PET-OMAD-S (machine-learned potential) run on TeMoO6 (space group P4mm) finished: lowest zone-center optical phonon frequency (negative if imaginary) = -158.2 cm-1
PET-OMat-S (machine-learned potential) run on Cu2CoSiTe4 (space group I-42m) (remark: not the ground state) finished: lowest zone-center optical phonon frequency (negative if imaginary) = 52.39 cm-1